Simulation summary

| formula | case | theory | remark | result |
|---|---|---|---|---|
| MgCp2 adsorbed on fluorinated monoclinic HfO2(-111), with 18.3 F per nm² | intact molecule, surface coverage 0.76 nm^-2 | HSE06-D3//r2SCAN+rVV10 | not checked against measurements; partly dissociated, with a bond stretched by over 18%; the surface is metastable, as it has a lower form; a bond of the surface opens | electronic adsorption energy ΔE_ads, exothermic negative -1.23 eV |
| removal of one neutral hydrogen atom from RuH2(PF3)4⁺ in vacuum to leave RuH(PF3)4⁺ | - | ωB97M-V//ωB97X-D3(BJ) | not checked against measurements | fragmentation energy at 0 K 1.47 eV |
| clean Ir(111) | etch step XeF2(g) → F (on 1 Ir) + XeF (on 1 Ir) (XeF2 breaking its Xe-F bond), A = 1.02 nm² per surface cell | rev-vdW-DF2//r2SCAN+rVV10 | not checked against measurements | reaction energy relative to the separated reactants -1.56 eV |
| decomposition of adsorbed Mo(CO)2(NO) to adsorbed Mo(CO)(NO) and adsorbed CO on the Mo(111) surface | - | harmonic transition-state theory on RPBE//rev-vdW-DF2 | further bonds break past the saddle | base-10 logarithm of the forward reaction rate constant in s⁻¹ at 200 °C 13.0; base-10 logarithm of the forward reaction rate constant in s⁻¹ at 300 °C 13.1; base-10 logarithm of the forward reaction rate constant in s⁻¹ at 400 °C 13.1; log10 of the backward rate constant in site⁻¹ s⁻¹ at 300 °C and unit coverages 11.0 |
| 3-hexyne adsorbed on amorphous SiO2 with 4.1 F per nm² | intact molecule, surface coverage 0.69 nm^-2 | r2SCAN+rVV10 | one small patch, and a learned potential made the glass; the surface is metastable, as it has a lower form | nearest nonbonded approach of adsorbate H to surface F 2.40 Å |
| Cl in place of one Pt atom 4.0 Å below the Si-terminated PtSi(011) surface | axes b < a < c, Cl relaxes off the site | BEEF-vdW on rescaled rev-vdW-DF2 geometries | the same calculation in rev-vdW-DF2 missed its lab check on pure metals; metastable, as a structure with a displaced host atom lies lower | substitution energy ΔE_sub (Cl source: HCl gas minus 0.5 H2, Pt sink: solid Pt) 4.59 eV |
| reaction Si3H8* + Cl* → SiH3SiH2SiH2* + HCl* on Ni/Si-terminated NiSi(010) (axes b < a < c) | - | rev-vdW-DF2 | - | stretched Si-H bond length in the TS geometry (bond breaking) 1.74 Å; H-Cl separation at the saddle point for the nascent bond 1.74 Å; ν‡ (magnitude of the imaginary frequency, fixed slab) 731 1/cm; net adsorbate charge at the transition state from Bader analysis -0.21 e; E_ZPE(TS) − E_ZPE(IS) -0.11 eV |
| hydroxylated monoclinic ZrO2(-111), with 4.5 bridging OH per nm² | reaction O-H* + MoOF4 → O-MoF4(OH)*, 1.33 nm² cell, gas at 10 Pa | transition-state theory on r2SCAN+rVV10 | this method missed its lab check on sticking probabilities; includes a rearrangement of the surface; other bonds change too; with estimated vibrations | log10 of the prefactor of the reaction from the adsorbed state in s⁻¹ at 250 °C 12.9; common logarithm of the forward reaction rate coefficient (per second, from the adsorbed state) at 250 °C -1.1 |